DFT results

Cl-terminated monoclinic HfO2(-111) (2.3 terminal and 6.9 bridging Cl nm⁻²), reaction Ru(dmbd)(CO)3 → Ru(dmbd)(CO)2* + CO (Ru(dmbd)(CO)3 = tricarbonyl(2,3-dimethylbutadiene)ruthenium), at a gas pressure of 10 Pa, in a 1.31 nm² simulation cell by transition-state theory on HSE06-D3(BJ)//r2SCAN+rVV10 (remark: r2SCAN+rVV10 missed its lab check on sticking probabilities; includes the strain of a crowded layer) → activation energy of the reaction from the adsorbed state, from the local Arrhenius slope at 250 °C 1.71 eV, log10 of the first-order rate constant for reaction of the adsorbed species, in s⁻¹, at 250 °C -2.4, log10(k_−1/s⁻¹) for the reverse step at 250 °C 7.9, lg of the reactive collision probability at the surface at 250 °C -14.5
(101) face of α-cristobalite (SiO2) bearing 4.9 chlorine atoms per square nanometer, reaction Cl* + Hf(NEtMe)4 → NEtMe* + HfCl(NEtMe)3 (Hf(NEtMe)4 = tetrakis(ethylmethylamido)hafnium), at a gas pressure of 10 Pa, in a 1.63 nm² simulation cell by transition-state theory on rev-vdW-DF2//r2SCAN+rVV10 (remark: this method missed its lab check on sticking probabilities; a lower path may exist) → activation energy of the reaction from the adsorbed state, from the local Arrhenius slope at 250 °C 1.01 eV, log10 of the first-order rate constant for reaction of the adsorbed species, in s⁻¹, at 250 °C 1.2, log10(k_−1/s⁻¹) for the reverse step at 250 °C 8.8, lg of the reactive collision probability at the surface at 250 °C -13.0